Ga incorporated at one Si lattice site in the surface plane of NiSi(111) with mixed Ni–Si termination, b < a < c setting
functional: rev-vdW-DF2
height h of Ga above the top atoms of the bare surface: 0.07 Å
distance of Ga from the ideal lattice position: 0.10 Å
nearest-neighbor Ga–Ni distance: 2.38 Å
nearest-neighbor Ga–Si distance: 2.60 Å
Bader net atomic charge Q(Ga): 0.33 e
largest atomic displacement in the host lattice: 0.07 Å

interstitial hydrogen in amorphous gallium zinc oxide (Ga:Zn = 1:2)
functional: r2SCAN
remark: a learned potential made the glass; not checked against measurements; in r2SCAN it would probably ionise first at some sites
SD over sites of the lowest one-hop barrier, H moving among the metal atoms, q = -1: 0.33 eV

hydrolytic Ge–O scission in aqueous acid (H3O⁺) of the Ge(OH)2F-OSiH3 cluster representing the oxide of SiGe, 3 additional explicit water molecules, 1 M etchant, associative mechanism
functional: ωB97M-V/C-PCM//B3LYP-D4
remark: this method missed its lab check; probably too high, as the hydronium must stay beside the bond
relative Gibbs energy of the post-reaction complex (25 °C, separated reactants as zero): 58.8 kJ mol⁻¹

a-InGaZnO4 (cooling rate 270 K/ps), O atom (bonded to 3 In and 1 Ga; 3.66 Å from the defect) at interstitial H (charge -1; as H on metal; nearest metals Ga at 1.6 Å, Ga at 2.3 Å, In at 2.5 Å, Ga at 3.0 Å and Ga at 3.2 Å)
functional: LAK on r2SCAN geometries
remark: such values missed their lab check; a learned potential made the glass; usually not the lowest form at this charge
¹⁷O NMR quadrupolar coupling parameter C_Q: -3.14 MHz

Sn-substituted anatase TiO2 (1 Sn on Ti sites per 8 formula units), (001) film at +2% biaxial strain, space group P2, the ideal anatase cell's axes a ≤ b
functional: PBEsol
remark: not checked against measurements; functionals disagree on whether it's polar; the cell is polar, so this may be a frozen ferroelectric's response; includes local shifts around the defects
formal-charge ionic polarization: 1.4 μC/cm2

Al(Me-amd)(CH3)2 adsorbed on Al/Ni-terminated NiAl(110), Me-amd: N,N'-dimethylacetamidinate
functional: detailed balance with unit sticking on optB88-vdW//rev-vdW-DF2
remark: the same calculation in rev-vdW-DF2 missed its lab check on binding energies
log₁₀ of the desorption rate coefficient in s⁻¹ at 200 °C: 6.2
log₁₀ of the desorption rate coefficient in s⁻¹ at 300 °C: 8.8
log₁₀ of the desorption rate coefficient in s⁻¹ at 400 °C: 10.6

near-interface O vacancy in SiO2/Si3N4, 0.4 Å deep in the a-Si3N4 layer measured from interface 2, bonded to 2 Si
functional: HSE06
remark: one site in one model; a metastable level; this method missed its lab check; includes rebonding
vertical trap level E_T − E_V(a-Si3N4) for charge +2 → +1: 3.53 eV
E_rel (q: +2 → +1, after the vertical transition): 2.36 eV
1D configuration coordinate offset ΔQ, charge states +2/+1: 7.1 amu^½ Å

gaseous LaS⁺, singlet, cation of: lanthanum monosulfide
functional: ωB97X-D3(BJ)
r(La-S): 2.318 Å

diamond (carbon), Pd_C, net charge +1, 1 unpaired e⁻, 1E20 defects/cc, free-carrier scattering omitted
functional: PBEsol (partly with r2SCAN force constants) + T-matrix and Boltzmann transport
remark: the same calculation in r2SCAN missed its lab check on dopants that give free carriers; leaves out scattering by the defect's spin or reorientation; rough, as its spin state depends on the k-points
κ_lat(200 K): 397 W/(m·K)
κ_lat(400 K): 373 W/(m·K)
κ_lat(600 K): 355 W/(m·K)

loss of one I atom from adsorbed SiI2 to the surface, forming SiI* and I*, on Si-terminated NbSi2(10-12)
functional: harmonic transition-state theory on rev-vdW-DF2
remark: this method missed its lab check on barriers
log₁₀ of the surface reaction probability per collision from the gas phase at 300 °C: 0.0

free-standing h-BN monolayer with one hexagonal ring removed and its 6 rim atoms each terminated with one H, plus one Zr adatom
functional: rev-vdW-DF2 on r2SCAN+rVV10 geometries
remark: not checked against measurements
activation energy for penetration of the sheet from the site where it lands: 0.24 eV

monoclinic zirconium dioxide (P2_1/c, monoclinic), C_O, charge state +1, total spin 1/2, O site with CN = 3 (avg. O–Zr 2.09 Å), point group ≈ C1
functional: r2SCAN on HSE06 geometries
remark: this charge is never the stable one
sum of C atomic spin populations: 0.62 electrons
sum of O atomic spin populations: 0.25 electrons
sum of Zr atomic spin populations: 0.13 electrons

alpha-aluminum oxide, Sb_Al, charge +1, spin 1/2, about C3 symmetry, nucleus: Al with 6 O at 1.81 to 1.98 Å, 2.93 Å from the atom with the most spin, mean of 3 alike
functional: HSE06
remark: this charge is never the stable one; the isotropic part lacks core polarization
²⁷Al isotropic hyperfine coupling constant: -3.89 MHz
²⁷Al dipolar hyperfine coupling b (A_∥ = a_iso + 2b): 0.37 MHz

SiO2 film on the Si(001) substrate in model 3, O atom (bonded to 2 Si at 1.62 to 1.64 Å with an angle of 131°; 3.9 Å from the defect's centre; 1.7 Å into the Si from the interface) at a regular Si-Si bond with added H (charge 0; spin moment 1 μB; 0.5 Å into the Si from the interface) in a stack
functional: PBEsol ΔSCF on HSE06 geometries
remark: atoms' shifts narrowly missed their lab check; one small model of the interface; the passivant doesn't stay bonded at the defect; the named bond stays whole, and another breaks; includes this model's interface dipole
initial-state term of the O 1s XPS chemical shift, measured from the mean peak position within the amorphous SiO2 layer of the model without the defect: -0.20 eV
core-hole relaxation contribution to the O 1s chemical shift vs. the defect-free a-SiO2 interior average: -1.34 eV

the aqueous cleavage of the Si-O bond of Si(OH)F2-OH by H3PO4, 3 further explicit waters, etchant at 1 mol/L, associative path
functional: r2SCAN-D4/SMD//B3LYP-D4
remark: this method missed its lab check
free energy of the pre-reaction complex with respect to the isolated reactants at 25 °C: 6.7 kJ mol⁻¹
activation free energy from the separated reactants to the first transition state (Si–O bond formation) at 25 °C: 28.8 kJ mol⁻¹
Gibbs free energy of the first intermediate (adduct) relative to the separated reactants at 25 °C: 12.7 kJ mol⁻¹
Gibbs free energy change from the separated reactants to the second intermediate, an adduct, at 25 °C: 24.4 kJ mol⁻¹
Gibbs free energy change for forming the third intermediate (adduct) from the isolated reactants at 25 °C: 25.5 kJ mol⁻¹
free energy at 25 °C of the third activated complex (cleavage of the Si-O bond) with the separated reactants taken as zero: 29.0 kJ mol⁻¹

O-site F in amorphous In-Zn mixed oxide ([In]:[Zn] = 1:2), mean over 3 sites with 3 Zn around the defect's anion, Fermi level at the conduction band minimum, against ½F2 and ½O2
functional: HSE06
remark: a learned potential made the glass; not checked against measurements; the sites that gave a value needn't be typical; some sites trap no further electrons; some of its traps are shallow in r2SCAN, and may ionise in a larger cell
formation energy in charge state -1: 0.63 eV

the 180° domain wall on (010) in polar orthorhombic (Pca21) HfO2, with the tetragonal pattern reversed and the polar layers in register, which is locally Pbca, strained across the polar axis by -3% along a and 0% along b
functional: PBEsol
remark: not checked against measurements
domain wall energy per unit area: -50.2 mJ/m²
E_b for moving the whole wall by one step via oxygen crossing the cation plane: 244.4 mJ/m²
ΔP across the domain wall (oxygen crossing the cation plane): 134.9 μC/cm2

otherwise hydrogen-covered silicon (001)-(2×1) surface with SB steps in the nonrebonded configuration, reaction CH3* + H* → CH4(g) (recombinative desorption) at two neighbouring atoms of a step's edge (Si-CH3 and Si-H), 4.73 nm² surface cell
functional: transition-state theory on HSE06-D3(BJ)//r2SCAN+rVV10 with a ωB97M-V cluster correction
remark: r2SCAN+rVV10 missed its lab check on barriers; a spin crossing wasn't calculated; a state with two lone dangling bonds may have a lower, spin-polarized form
lg(k/s⁻¹) at 400 °C: -10.7
lg(k/s⁻¹) at 600 °C: -5.3
lg(k/s⁻¹) at 800 °C: -1.8
lg(k/s⁻¹) at 1000 °C: 0.5

polar orthorhombic (Pca21) ZrO2 with Al on 12.5% of the cation sites and F on 6.25% of the anion sites, stress-free, one quasi-random Zr28Al4O60F4 cell, single domain, axis 1 the long one and 3 along the polarization as counted from fluorite
functional: r2SCAN
remark: not checked against measurements; the polar phase is strongly distorted; a more distorted form of the stress-free polar phase is lower
piezoelectric stress coefficient e33: -2.09 C/m²
piezoelectric stress coefficient e31: -2.13 C/m²
piezoelectric stress coefficient e32: -1.25 C/m²
piezoelectric stress coefficient e15: -0.46 C/m²
piezoelectric stress coefficient e24: 0.67 C/m²

SiC (F-43m), Hf on Si's site at the antiphase boundary on (110), after sliding sideways from the ideal structure, charge 0
functional: PBEsol on r2SCAN geometries
remark: not checked against measurements; the reference site may not be converged
E_seg at the site nearest the fault plane, negative for binding: 0.536 eV
ΔE_seg (most favorable site near the fault, negative = segregation favored): -0.495 eV

free pair of neutral titanium and zirconium atoms, zero of energy at infinitely separated atoms, lowest electronic state obtained
functional: scalar-relativistic Hartree-Fock
remark: not checked against measurements
energy relative to the separated atoms at R = 0.6 Å: 873.6 eV
energy relative to the separated atoms at R = 0.7 Å: 525.1 eV
energy relative to the separated atoms at R = 0.8 Å: 316.2 eV
energy relative to the separated atoms at R = 0.9 Å: 193.5 eV
energy relative to the separated atoms at R = 1 Å: 123.4 eV
energy relative to the separated atoms at R = 1.1 Å: 79.43 eV

amorphous SiO2 with 4.1 Si-CH3 groups/nm², N atom (in a molecule with no bond to the surface; bonded to 2 H and C; donating an H bond to O) of intact adsorbed (3-aminopropyl)triethoxysilane, at a coverage of 0.69/nm²
functional: PBEsol ΔSCF on r2SCAN+rVV10 geometries
remark: its lab check passed, but had no case like this; one small patch, and a learned potential made the glass
BE(N 1s) relative to E_vac of the surface prior to adsorption (single-line experimental calibration): 403.33 eV

4H-SiC (P63mc) with B on 2.08% of the Si sites (1.0×10²¹ cm⁻³), periodic array of neutral dopants, site beside 4 C (hexagonal), at the undoped r2SCAN lattice, site symmetry 3m, no spin-orbit coupling
functional: TASK on r2SCAN geometries
remark: not checked against measurements; another form is close in energy, and other methods may prefer it
shift of the valence band maximum on doping, referenced to the host atomic cores: 0.120 eV
Bloch spectral weight of the VB edge: 96 %
atom-projected weight of B at the valence band edge E_V: 1.1 %
conduction-band shift ΔE_c relative to the undoped crystal, aligned at the host cores: 0.088 eV
unfolded weight at the conduction band edge E_c: 99 %
projection of the CBM state onto B: 0.2 %

β-Si3N4 (0001) facet functionalized with NH2 at 6.0/nm² and NH at 6.0/nm², surface Si atom (bonded to 3 N, and to O of the adsorbate; 1.4 Å below the adsorbate-free surface's top heavy atom) beside reacted atomic O (turned into H2NO (with NH2 from the slab, on Si)), at a coverage of 0.67/nm²
functional: r2SCAN+rVV10
remark: other products may be lower
length of the shortest silicon–nitrogen bond: 1.69 Å
length of the longest silicon–nitrogen bond: 1.73 Å
Si(surface)-O(adsorbate) bond distance: 1.67 Å